Calculated properties

With r2SCAN+rVV10, we obtain for Ta substituting for Ti (site 3 of 3) in PbTi3O7 in P21/m (1 in 12) a substitution energy of 1.28 eV.
Calculations on Sc substituting for Ti in ZrTiPd2Cu2Al2 in P-4m2 (1 in 4) with HSE yield a substitution energy of -0.53 eV.
With LDA, we obtain for N substituting for P (site 3 of 3) in In3Al2P3Sb2 in Cm (1 in 9) (remark: doubtful: it includes the strain energy of another functional's geometry) a substitution energy of 0.04 eV.
Calculations on a C substitutional on N in Ti3ZnN in Cmcm (substituted fraction x = 1/6) with HSE yield a substitution energy of 1.85 eV.
Calculations on Mo substituting for Zr in ZrNbRu2 in P4/mmm (1 in 8) with HSE yield a substitution energy of 0.78 eV.
Calculations on a Pb substitutional on Sn (site 1 of 2) in Cd3Sn4HgTe8 in C2/m (substituted fraction x = 1/8) with GGA-PBEsol yield a substitution energy of -0.05 eV.
With vdW-DF-C09, we obtain for a Cd substitutional on Hg in AgCuHgGeTe4 in I-4 (substituted fraction x = 1/5) (remark: doubtful: it includes the strain energy of another functional's geometry) a substitution energy of -0.25 eV.
Calculations on a Co substitutional on Au in Ba5Au2O8 in I4/mmm (substituted fraction x = 1/4) with HSE (remark: doubtful: it includes the strain energy of another functional's geometry) yield a substitution energy of -2.11 eV.
With MACE-MPA-0 (machine-learned potential), we obtain for Mn substituting for Si in Ru2Si in Pnma (1 in 8) a substitution energy of 1.31 eV.
Calculations on a Pb substitutional on Ag (site 1 of 2) in Ag2TlAlS4 in I-4 (substituted fraction x = 1/8) with rSCAN (remark: doubtful: it includes the strain energy of another functional's geometry) yield a substitution energy of 0.47 eV.
Calculations on a P substitutional on Ge in half-Heusler VCoGe (substituted fraction x = 1/8) with r²SCAN yield a substitution energy of -0.60 eV.
With PET-MAD-S 1.6 (machine-learned potential), we obtain for an As substitutional on Se (site 1 of 3) in Pb4Sn3S4Se3 in Cm (substituted fraction x = 1/9) a substitution energy of 1.05 eV.
With r2SCAN+SOC, we obtain for Sn substituting for Zn in Mg3PtPd2Zn3 in P-62m (1 in 9) (remark: doubtful: it includes the strain energy of another functional's geometry) a substitution energy of 0.07 eV.
Calculations on a Nb substitutional on Sb (site 1 of 2) in Sc4Sb3Se in Cmmm (substituted fraction x = 1/12) with LDA (remark: doubtful: it includes the strain energy of another functional's geometry) yield a substitution energy of 4.61 eV.
Calculations on an Ag substitutional on Pd in Rh2Pd in P-3m1 (substituted fraction x = 1/9) with LDA (remark: doubtful: it includes the strain energy of another functional's geometry) yield a substitution energy of 0.46 eV.
Calculations on a Pt substitutional on Au (next to 2 Al, 7 Au and 1 Sr) in SrAu10Al2 in P-1 (substituted fraction x = 1/20) with r²SCAN yield a substitution energy of -0.32 eV.